Calculated properties

compound & symmetry & theory & remark & energy of mixing from Al2AsSb and Al2PSb in the R3m structure [meV/atom] \\
\hline
Al₄AsPSb₂ & Pm, monoclinic & DFT-HSE06 & doubtful: it includes the strain energy of another functional's geometry & 1.437 \\